DFT results

formula	symmetry	system	theory	result
SnMgS2	P4mm	at 4 GPa	rev-vdW-DF2	unit cell dimension a 4.818 angstrom; c-axis length 3.705 angstrom; density 3.999 g cm⁻³; average nearest-neighbour interatomic distance 2.532 angstrom; shortest Mg nearest-neighbour distance 2.454 angstrom; longest Mg bond length in the first coordination shell 2.454 angstrom
BMn<sub>3</sub>	Cmcm, no. 63	-	MACE-MPA-0 (machine-learned potential)	B<sub>0</sub> 225 GPa
ordered CdGe<sub>0.5</sub>Si<sub>0.5</sub>O<sub>3</sub>	R3, no. 146	uniaxial [0001] strain of +2.4%, laterally clamped	GGA-PBEsol	lowest Γ-point phonon frequency excluding acoustic modes (imaginary reported as negative) 103.4 1/cm; mean electronic dielectric constant ε<sub>∞</sub> 4.551; static refractive index n(0) averaged over directions 2.133; birefringence Δn (n<sub>e</sub> − n<sub>o</sub>) 0.091
ordered Zr<sub>0.5</sub>Ti<sub>0.5</sub>Cl<sub>4</sub>	P2, no. 3	biaxial ε<sub>∥</sub> = +1.5%, (001) plane	CHGNet 0.3.0+D3(BJ) (machine-learned potential)	strain energy E<sub>s</sub> 1.070 meV/atom; average in-plane stress (tensile positive) 0.440 GPa
ordered CsGeCl<sub>1.5</sub>Br<sub>1.5</sub>	Cm, no. 8	-	r2SCAN+D3(BJ)	CBM effective mass 0.15 mₑ
chalcopyrite CuGaTe<sub>2</sub>	I-42d, no. 122	-	revPBE+D3(BJ)	atomic volume 26.9 A^3/atom
ordered GaTe<sub>0.5</sub>Se<sub>0.5</sub>	R3m, no. 160	biaxial ε<sub>∥</sub> = -0.75%, (0001) plane	PBE+D3(BJ)	lowest Γ-point phonon frequency excluding acoustic modes (imaginary reported as negative) 50.77 1/cm
MoReS<sub>2</sub>Se<sub>2</sub>	P3m1, no. 156	-	LDA	atomic volume 17.8 A^3/atom